According to the bands' velocities (r2SCAN, with PBEsol's spin-orbit correction), HfNbC (Pmn2₁) has a plasma frequency (r2SCAN, with any SOC correction) of 3.58 eV.

At the the bands' velocities (r2SCAN, with PBEsol's spin-orbit correction) level, Ac₂MgCd₃Al₄ (C222) (spin-orbit: if heavy) shows a plasma frequency (r2SCAN, with any SOC correction) of 4.12 eV.

At the the bands' velocities (r2SCAN, with PBEsol's spin-orbit correction) level, Hf2AsSe2 (R-3m) (spin-orbit: if heavy) shows a plasma frequency (r2SCAN, with any SOC correction) of 3.60 eV.

According to the bands' velocities (r2SCAN, with PBEsol's spin-orbit correction), LaThSbTe (R3m) (spin-orbit: if heavy) has a plasma frequency (r2SCAN, with any SOC correction) of 4.18 eV.

At the the bands' velocities (r2SCAN, with PBEsol's spin-orbit correction) level, Na₂ScIn₃Te₆ (R-3m) shows a plasma frequency (r2SCAN, with any SOC correction) of 2.61 eV.